HfMoC2 (space group R3m)
functional: r²SCAN
reflectance (450 nm): 47 %
reflectance (550 nm): 56 %
reflectance (633 nm): 54 %
reflectance (650 nm): 53 %

MgNiB4 (space group Pbam)
functional: r²SCAN
reflectance (450 nm): 41 %
reflectance (550 nm): 40 %
reflectance (633 nm): 40 %
reflectance (650 nm): 39 %

HfTaAl2 (space group P4/mmm)
functional: r²SCAN
reflectance (450 nm): 44 %
reflectance (550 nm): 53 %
reflectance (633 nm): 57 %
reflectance (650 nm): 58 %

Tl4TeSe4 (space group #12)
functional: r²SCAN+rVV10
reflectance (450 nm): 59 %
reflectance (550 nm): 54 %
reflectance (633 nm): 53 %
reflectance (650 nm): 53 %

ScHf4P5 (space group R-3m)
functional: r²SCAN
reflectance (450 nm): 36 %
reflectance (550 nm): 36 %
reflectance (633 nm): 38 %
reflectance (650 nm): 39 %

LaPdCu2Ga2 (space group #65)
functional: r²SCAN
reflectance (450 nm): 45 %
reflectance (550 nm): 52 %
reflectance (633 nm): 59 %
reflectance (650 nm): 59 %

ScV2Al20 (space group #227)
functional: r²SCAN
reflectance (450 nm): 64 %
reflectance (550 nm): 63 %
reflectance (633 nm): 65 %
reflectance (650 nm): 66 %

CrMn6GaN2 (space group #123)
functional: r²SCAN
reflectance (450 nm): 43 %
reflectance (550 nm): 43 %
reflectance (633 nm): 44 %
reflectance (650 nm): 44 %

NiIr (space group #166)
functional: r²SCAN
reflectance (450 nm): 72 %
reflectance (550 nm): 69 %
reflectance (633 nm): 71 %
reflectance (650 nm): 71 %

Pd3Ag4 (space group #71)
functional: r²SCAN
reflectance (450 nm): 51 %
reflectance (550 nm): 55 %
reflectance (633 nm): 59 %
reflectance (650 nm): 60 %

Y2Cu5Ga5 (space group #47)
functional: r²SCAN
reflectance (450 nm): 52 %
reflectance (550 nm): 53 %
reflectance (633 nm): 59 %
reflectance (650 nm): 59 %

Mg6AgZn5 (space group #65)
functional: r²SCAN
reflectance (450 nm): 81 %
reflectance (550 nm): 83 %
reflectance (633 nm): 90 %
reflectance (650 nm): 90 %

HfBe (space group #63)
functional: r²SCAN
reflectance (450 nm): 39 %
reflectance (550 nm): 50 %
reflectance (633 nm): 55 %
reflectance (650 nm): 55 %

YZr5 (space group #189)
functional: r²SCAN
reflectance (450 nm): 62 %
reflectance (550 nm): 61 %
reflectance (633 nm): 62 %
reflectance (650 nm): 61 %

VWRhPt (space group #47)
functional: r²SCAN
reflectance (450 nm): 59 %
reflectance (550 nm): 65 %
reflectance (633 nm): 63 %
reflectance (650 nm): 63 %

BaAl3Ge2 (space group #12)
functional: r²SCAN
reflectance (450 nm): 55 %
reflectance (550 nm): 52 %
reflectance (633 nm): 51 %
reflectance (650 nm): 50 %

CaNi4Si2 (space group #136)
functional: r²SCAN
reflectance (450 nm): 52 %
reflectance (550 nm): 59 %
reflectance (633 nm): 61 %
reflectance (650 nm): 62 %

ScCo2SiC (space group Cmcm)
functional: r²SCAN
reflectance (450 nm): 45 %
reflectance (550 nm): 49 %
reflectance (633 nm): 53 %
reflectance (650 nm): 54 %

CrRhPt (space group I4mm)
functional: r²SCAN
reflectance (450 nm): 65 %
reflectance (550 nm): 66 %
reflectance (633 nm): 68 %
reflectance (650 nm): 68 %

YRuIn5 (space group P4/mmm)
functional: r²SCAN
reflectance (450 nm): 57 %
reflectance (550 nm): 53 %
reflectance (633 nm): 50 %
reflectance (650 nm): 50 %

Zr5Sn3O (space group #193)
functional: r²SCAN
reflectance (450 nm): 47 %
reflectance (550 nm): 47 %
reflectance (633 nm): 50 %
reflectance (650 nm): 49 %

Ti3FeCo2 (space group #123)
functional: r²SCAN
reflectance (450 nm): 52 %
reflectance (550 nm): 51 %
reflectance (633 nm): 52 %
reflectance (650 nm): 52 %

Pd7GaGe2 (space group #139)
functional: r²SCAN
reflectance (450 nm): 54 %
reflectance (550 nm): 60 %
reflectance (633 nm): 64 %
reflectance (650 nm): 64 %

NdGa2 (space group #191)
functional: r²SCAN
reflectance (450 nm): 44 %
reflectance (550 nm): 48 %
reflectance (633 nm): 36 %
reflectance (650 nm): 36 %

Y8AuSe4S3 (space group #166)
functional: r²SCAN
reflectance (450 nm): 32 %
reflectance (550 nm): 42 %
reflectance (633 nm): 48 %
reflectance (650 nm): 49 %

VGa3 (space group #139)
functional: r²SCAN
reflectance (450 nm): 56 %
reflectance (550 nm): 55 %
reflectance (633 nm): 52 %
reflectance (650 nm): 52 %

TmNiGa2 (space group Cmcm)
functional: r²SCAN
reflectance (450 nm): 48 %
reflectance (550 nm): 54 %
reflectance (633 nm): 59 %
reflectance (650 nm): 60 %

Y4GaTe2S (space group #10)
functional: r²SCAN+rVV10
reflectance (450 nm): 29 %
reflectance (550 nm): 30 %
reflectance (633 nm): 34 %
reflectance (650 nm): 35 %

Zr2Pt2Zn15 (space group #166)
functional: r²SCAN
reflectance (450 nm): 43 %
reflectance (550 nm): 50 %
reflectance (633 nm): 55 %
reflectance (650 nm): 57 %

BaCaAg2Zn2 (space group P-3m1)
functional: r²SCAN
reflectance (450 nm): 70 %
reflectance (550 nm): 69 %
reflectance (633 nm): 66 %
reflectance (650 nm): 67 %

MgInGa6 (space group Pmm2)
functional: r²SCAN
reflectance (450 nm): 81 %
reflectance (550 nm): 81 %
reflectance (633 nm): 81 %
reflectance (650 nm): 81 %

ScHfRhCu (space group #216)
functional: r²SCAN
reflectance (450 nm): 29 %
reflectance (550 nm): 41 %
reflectance (633 nm): 42 %
reflectance (650 nm): 45 %